formula & space group & case & lab value & method & remark & result \\
\hline
orthorhombic zirconium gold nitride (Zr3AuN) & Cmcm & 197Au Mössbauer spectroscopy & - & r2SCAN & - & quadrupole splitting (QS) at the Au site 3.59 mm/s; principal component of the electric field gradient at the gold site 32.1 ×10²¹ V/m²; EFG asymmetry (Au) 0.59 \\
SmCdTl & P6$_{3}$/mmc & - & - & r2SCAN & - & energy above hull (E$_{hull}$) 58 meV/atom; DFT+SOC formation energy -0.433 eV atom⁻¹ \\
Cu$_{4}$Au & I4/m & - & - & r2SCAN & - & unsigned quadrupole coupling constant (QCC) of Au 39.4 MHz; highest-frequency Au NQR line 19.7 MHz \\
BaIn2Se2S2 & Cccm & electrons & - & HSE06+SOC & - & 300 K Seebeck coefficient when doped to 1e+21 carriers per cubic centimeter -23 uV/K \\
NaCuO$_{2}$ & C2/m & hole transport & - & HSE06+SOC & - & largest ratio of power factor to scattering time at 300 K 20 ×10¹⁰ W/(m K² s); largest ratio of power factor to scattering time at 600 K 53 ×10¹⁰ W/(m K² s); largest ratio of power factor to scattering time at 900 K 70 ×10¹⁰ W/(m K² s) \\
Ba$_{2}$Lu$_{2}$O$_{5}$ & P4/mmm & hole transport & - & HSE06+SOC & - & 900 K Seebeck coefficient when doped to 1e+18 carriers per cubic centimeter 849 uV/K; 900 K Seebeck coefficient when doped to 1e+19 carriers per cubic centimeter 651 uV/K; 900 K Seebeck coefficient when doped to 1e+20 carriers per cubic centimeter 454 uV/K; 900 K Seebeck coefficient when doped to 1e+21 carriers per cubic centimeter 264 uV/K \\
ZrIrIn2 & Cmcm & - & - & r2SCAN & - & unsigned quadrupole coupling constant (QCC) of Ir 364 MHz; highest-frequency Ir NQR line 182 MHz \\
Pd$_{4}$AuAl & C2/m & recoil-free γ-ray resonance absorption by gold-197 & - & r2SCAN & - & quadrupole splitting (QS) at the Au site -0.71 mm/s; principal component of the electric field gradient at the gold site -6.18 ×10²¹ V/m²; EFG asymmetry (Au) 0.74 \\
TlCu2O2 & Imma & at 300 K & - & r2SCAN & - & 50% quantile of the κ$_{L}$-weighted phonon frequency distribution 54 cm-1; 90% quantile of the κ$_{L}$-weighted phonon frequency distribution 253 cm-1 \\
Ni5SbAs & P4/mmm & - & - & r2SCAN & - & G 55.3 GPa; Young's modulus (Y) 150 GPa; universal anisotropy index (5G_V/G$_{R}$ + K$_{V}$/K$_{R}$ − 6) 0.33 \\
Ti2Ni9Ir & C2/m & 193Ir Mössbauer spectrum & - & r2SCAN & - & quadrupole splitting (QS) at the Ir site 1.71 mm/s; principal component of the electric field gradient at the iridium site 11.1 ×10²¹ V/m²; EFG asymmetry (Ir) 0.15 \\
ScSiTe$_{3}$ & P$\bar{3}$1m & - & - & r2SCAN+rVV10 and r2SCAN & - & polaronic hole mass 0.47 m_e \\
(O$_{2}$)RhF$_{6}$ & P$\bar{1}$ & - & - & r2SCAN+rVV10 & - & plasma energy 0.70 eV; RMS Fermi velocity 1.09 ×10⁵ m/s; resistivity–mean free path product (ρλ) 122 ×10⁻¹⁶ Ω m²; minimum plasma frequency 0.29 eV; maximum plasma frequency 1.02 eV; figure of merit ρλ along the optimal transport axis 63.3 ×10⁻¹⁶ Ω m² \\
Ba$_{3}$Au$_{4}$In$_{4}$ & I$\bar{4}$3m & - & - & r2SCAN & - & unsigned quadrupole coupling constant (QCC) of Au 119 MHz; highest-frequency Au NQR line 59.4 MHz \\
Ag$_{2}$MgGeO$_{4}$ & I$\bar{4}$ & - & - & r2SCAN & - & √⟨u_c²⟩ of Ag at 298 K 0.220 Å; square root of the mean-square displacement (MSD) of Ag along an axis normal to c at 298 K 0.145 Å; √⟨u_c²⟩ of Mg at 298 K 0.112 Å; square root of the mean-square displacement (MSD) of Mg along an axis normal to c at 298 K 0.109 Å; √⟨u_c²⟩ of Ge at 298 K 0.107 Å; square root of the mean-square displacement (MSD) of Ge along an axis normal to c at 298 K 0.098 Å \\
CoCrO$_{3}$ & R$\bar{3}$ & - & - & r2SCAN+SOC & - & magnetic anisotropy constant K 0.29 MJ/m³; magnetocrystalline energy 0.082 meV per magnetic atom \\
Sc$_{6}$VBi$_{2}$ & P$\bar{6}$2m & - & - & r2SCAN+SOC & - & m$_{L}$(Bi) with spins along the c direction 0.006 μ_B; m$_{L}$(Bi) with spins along the a direction 0.008 μ_B \\
HoAuAl & Pnma & - & - & r2SCAN & - & principal component of the electric field gradient at the gold site 11.0 ×10²¹ V/m²; EFG asymmetry (Au) 0.80; unsigned quadrupole coupling constant (QCC) of Au 145 MHz; highest-frequency Au NQR line 80.1 MHz \\
orthorhombic Sc$_{2}$S$_{3}$(001)/cubic C(110) interface & - & - & - & r2SCAN+rVV10 with HSE06 band edges & this method missed its lab check & VBM of the film relative to the substrate 0.13 eV \\
body-centered cubic Li & - & - & longitudinal speed of sound = 6030 m/s (bcc, 293 K), transverse speed of sound = 2.706 km/s (cubic, 0 K), Debye temperature = 344 K (low-temperature value) & PBE & - & longitudinal wave velocity v$_{l}$ 5.91 km s⁻¹; v$_{T}$ 2.81 km s⁻¹; characteristic Debye temperature Θ 305 K \\
CaBi$_{2}$Te$_{4}$ & R$\bar{3}$m & - & - & r2SCAN+SOC & The undoped crystal's own electrons and holes change the coefficient by 10 μV/K or more up to 10¹⁸ per cm³ at 300 K, up to 10¹⁹ at 600 K and up to 10²⁰ at 900 K, and the second set's often at heavier doping and lower temperature too. Those values, of which some even have their sign reversed, hang on the gap, and on giving electrons and holes the same relaxation time. r2SCAN usually makes a gap too narrow. HSE06 gives these bands a gap of 0.16 eV & c-axis Seebeck coefficient α$_{c}$ (undoped, T = 600 K) -13 uV/K; c-axis Seebeck coefficient α$_{c}$ (undoped, T = 900 K) 51 uV/K \\
Ni3Ir & Pmmn & 193Ir Mössbauer spectrum & - & r2SCAN & - & quadrupole splitting (QS) at the Ir site -0.20 mm/s; principal component of the electric field gradient at the iridium site -1.22 ×10²¹ V/m²; EFG asymmetry (Ir) 0.63 \\
SrTaO$_{2}$N & Cc & - & - & r2SCAN & - & electron polaron mass 0.81 m_e; polaronic hole mass 2.2 m_e \\
SrMg$_{3}$Au$_{3}$ & P6$_{3}$/m & recoil-free γ-ray resonance absorption by gold-197 & - & r2SCAN & - & quadrupole splitting (QS) at the Au site 3.08 mm/s; principal component of the electric field gradient at the gold site 28.8 ×10²¹ V/m²; EFG asymmetry (Au) 0.22 \\